Simulation summary

polar orthorhombic (Pca21) HfO<sub>2</sub> with Ti on 6.25% of the cation sites, (111) thin film under 0% epitaxial strain, equal biaxial, one Hf<sub>30</sub>Ti<sub>2</sub>O<sub>64</sub> SQS supercell, single-domain, Cartesian 1 along the longest lattice vector of the polar cell, 3 along +P with fluorite as the zero of polarization / LDA (remark: not checked against measurements) / piezoelectric modulus e<sub>33</sub> -1.54 C/m² / piezoelectric modulus e<sub>31</sub> -1.57 C/m² / piezoelectric modulus e<sub>32</sub> -1.53 C/m² / piezoelectric modulus e<sub>15</sub> -0.26 C/m² / piezoelectric modulus e<sub>24</sub> 0.75 C/m²
Ir, vacancy-assisted diffusion of substitutional copper on iridium sites, path: the lowest for long-range travel / RPBE (remark: a rival form or path lies close; the same calculation in PBEsol missed its lab check) / lowest principal value of the migration dipole tensor, P<sub>saddle</sub> − ⟨P<sub>ground</sub>⟩ with the ground state averaged over its orientations (positive when it dilates the lattice) -2.3 eV / intermediate principal component of the activation elastic dipole, saddle point minus orientation-averaged ground state (positive if it expands the crystal) 2.9 eV / largest eigenvalue of ΔP<sub>ij</sub> = P<sub>ij</sub>(saddle) − ⟨P<sub>ij</sub>(ground state)⟩ averaged over orientations (positive for lattice expansion) 13.7 eV
4H-SiC, chromium replacing silicon, 4H polytype, charge -2, spin 2, on the quasi-cubic site of Si, about C3v symmetry, nucleus: C with 3 Si at 1.81 to 1.83 Å and 1 Cr at 2.07 Å, 2.07 Å from the atom with the most spin, mean of 3 alike / PBEsol on HSE06 geometries / ¹³C Fermi contact term a -7.82 MHz / b(¹³C) (where A∥ = a + 2b) -0.78 MHz / Voronoi spin population of the atom 0.043 electrons
Br atom transfer from adsorbed SiBrCl<sub>3</sub> to the Si-terminated C54-TiSi<sub>2</sub>(111) surface, leaving SiCl<sub>3</sub>* / rev-vdW-DF2 (remark: not checked against measurements) / reaction energy E<sub>rxn</sub>, non-interacting separate adsorbates -0.92 eV